Calculated properties

We ran harmonic transition-state theory on RPBE//rev-vdW-DF2 on the reaction Sc(MeCp)3* → Sc(cyclo[C(CH2)CHCHCHCH])(MeCp)2* + H* on Sc/Si-terminated ScSi(010) (axes c < a < b) (remark: an adsorbed state has a lower form, perhaps behind a barrier) and found that its lg(k_fwd/s⁻¹) at 200 °C is 3.6, its lg(k_fwd/s⁻¹) at 300 °C is 5.2 and its lg(k_fwd/s⁻¹) at 400 °C is 6.3.
When the reaction Ru(dmpd)2* → Ru(CH3C(CH)CHC(CH2)CH3)(dmpd)* + H* on Ru(0001) precovered with 7.5 O per nm² (1.59 nm² cell, dmpd: 2,4-dimethylpentadienyl) is calculated with harmonic transition-state theory on r²SCAN+rVV10//rev-vdW-DF2 (remark: the same calculation in rev-vdW-DF2 missed its lab check on clean surfaces' barriers; may be too fast, as any rise to the separated fragments isn't counted), the lg(k_fwd/s⁻¹) at 200 °C is 12.9, the lg(k_fwd/s⁻¹) at 300 °C is 13.0 and the lg(k_fwd/s⁻¹) at 400 °C is 13.1.
We ran harmonic transition-state theory on optB88-vdW//rev-vdW-DF2 on CH3CH(ads) → CH2CH(ads) + H(ads) on the Ir(100) surface (remark: the same calculation in rev-vdW-DF2 missed its lab check on barriers) and found that its lg(k_fwd/s⁻¹) at 200 °C is 6.9, its lg(k_fwd/s⁻¹) at 300 °C is 7.9, its lg(k_fwd/s⁻¹) at 400 °C is 8.6 and its log10 of the reverse rate coefficient in s⁻¹ per surface site at 300 °C, for unit coverages of the reacting species is 3.8.
When SiH3CH3* dissociation to SiH2CH3* + H* over Si-precovered, Si-terminated Mo3Si(110) (8.9 adatoms/nm²) (1.35 nm² surface supercell) is calculated with harmonic transition-state theory on rev-vdW-DF2 (remark: this method missed its lab check on clean surfaces' barriers; the barrier may be too low, as DFT didn't follow the whole path), the lg(k_fwd/s⁻¹) at 200 °C is 8.9, the lg(k_fwd/s⁻¹) at 300 °C is 9.4, the lg(k_fwd/s⁻¹) at 400 °C is 9.8, the log10 of the reverse rate coefficient in s⁻¹ per surface site at 300 °C, for unit coverages of the reacting species is 2.9 and the log10 of the reactive sticking coefficient at 300 °C is -2.1.
We ran harmonic transition-state theory on rev-vdW-DF2 on the reaction SiH4* → SiH3* + H* on Mo(110) precovered with 6.2 I per nm² (1.12 nm² cell) (remark: this method missed its lab check on clean surfaces' barriers; the layer rearranges into a higher form than its reference, and a lower one may exist; it may split as it lands; the saddle is mainly another motion than the bond's breaking) and found that its lg(k_fwd/s⁻¹) at 200 °C is 11.7, its lg(k_fwd/s⁻¹) at 300 °C is 12.2 and its lg(k_fwd/s⁻¹) at 400 °C is 12.5.
When the reaction RhCl(CO)2* → RhCl(CO)* + CO* on Rh(100) is calculated with harmonic transition-state theory on rev-vdW-DF2 (remark: this method missed its lab check on barriers; it probably has a faster way to split), the lg(k_fwd/s⁻¹) at 200 °C is 12.2, the lg(k_fwd/s⁻¹) at 300 °C is 12.3, the lg(k_fwd/s⁻¹) at 400 °C is 12.4, the log10 of the reverse rate coefficient in s⁻¹ per surface site at 300 °C, for unit coverages of the reacting species is 9.2 and the log10 of the reactive sticking coefficient at 300 °C is 0.0.
We ran harmonic transition-state theory on r²SCAN+rVV10//rev-vdW-DF2 on the dissociation of adsorbed Co(CO)4 into adsorbed Co(CO)3 and CO on mixed Co/Si-terminated CoSi(100) precovered with 20.5 cobalt atoms per nm² (1.17 nm² surface supercell) (remark: the same calculation in rev-vdW-DF2 missed its lab check on clean surfaces' barriers; the energy of spin polarization is rev-vdW-DF2's; an adsorbed state may be short-lived; it may split as it lands; the slab's lower magnetic state isn't used; may be too fast, as any rise to the separated fragments isn't counted) and found that its lg(k_fwd/s⁻¹) at 200 °C is 13.0, its lg(k_fwd/s⁻¹) at 300 °C is 13.0 and its lg(k_fwd/s⁻¹) at 400 °C is 12.9.
When the reaction HfH(cyclo[CCHCHCHCH])Cp(NH)Cl* → HfH(cyclo[CCHCHCHCH])Cp(NH)* + Cl* on Hf/N-terminated HfN(100) is calculated with harmonic transition-state theory on RPBE//rev-vdW-DF2, the lg(k_fwd/s⁻¹) at 200 °C is 11.0, the lg(k_fwd/s⁻¹) at 300 °C is 11.3, the lg(k_fwd/s⁻¹) at 400 °C is 11.4 and the log10 of the reverse rate coefficient in s⁻¹ per surface site at 300 °C, for unit coverages of the reacting species is 7.3.